- H/Si(001)-(2×1), H-covered everywhere but the reaction site, reaction H* + Cl* → HCl(g) (recombinative desorption) at neighbouring atoms of two dimers in one row (Si-H and Ge-Cl), 2.36 nm² supercell: HSE06-D3(BJ)//r²SCAN+rVV10 with a CCSD(T) cluster correction (remark: r2SCAN+rVV10 missed its lab check on barriers; a lower path may exist; the saddle may be that of another motion) activation energy 2.73 eV, reverse barrier from the adsorbed products 0.01 eV
- Cl-capped silicon (100)-(2×1) surface, one Cl on each atom of the dimers, reaction Ge2H6 → GeH2(GeH3)* + H* (opening one of the surface's Si-Si bonds), surface cell area 1.18 nm²: optB88-vdW//r²SCAN+rVV10 (remark: r2SCAN+rVV10 missed its lab check on barriers; a lower path may exist) E<sub>a</sub> from the adsorbed state 2.08 eV, E<sub>TS</sub> relative to the separated reactants 1.74 eV
- α-cristobalite SiO<sub>2</sub>(101) with 4.9 Q3 silanols per nm², etch step (*O)SiF3 + HF(g) → *OH + SiF4(g) (HF breaking the last Si-O back bond; once the site has reacted with 2 HF), 1.63 nm² supercell: rev-vdW-DF2//r²SCAN+rVV10 (remark: r2SCAN+rVV10 missed its lab check on barriers) intrinsic activation energy (relative to the adsorbed reactant) 1.35 eV, transition state energy with respect to the separated reactants 0.66 eV, reverse barrier from the adsorbed products 1.01 eV
- AlN(0001) surface terminated by NH<sub>2</sub> on three quarters of the top Al and by NH<sub>3</sub> on the remaining quarter, reaction N-H* + HfCp(OMe)3 → N-Hf(OMe)3* + CpH (HfCp(OMe)3 = (cyclopentadienyl)trimethoxohafnium), surface cell area 1.00 nm²: optB88-vdW//r²SCAN+rVV10 (remark: r2SCAN+rVV10 missed its lab check on barriers; a lower path may exist; the polar slab has an unscreened field) E<sub>a</sub> from the adsorbed state 1.78 eV, E<sub>TS</sub> relative to the separated reactants 0.86 eV
- β-Si<sub>3</sub>N<sub>4</sub>(0001) slab carrying 6.0 OH and 6.0 NH surface groups per nm², reaction O-H* + Ru(EtCp)2 → O-Ru(EtCp)* + EtCpH (Ru(EtCp)2 = bis(ethylcyclopentadienyl)ruthenium), surface cell area 1.50 nm²: optB88-vdW//r²SCAN+rVV10 (remark: r2SCAN+rVV10 missed its lab check on barriers; the slab has a lower form) E<sub>a</sub> from the adsorbed state 1.57 eV, E<sub>TS</sub> relative to the separated reactants 0.52 eV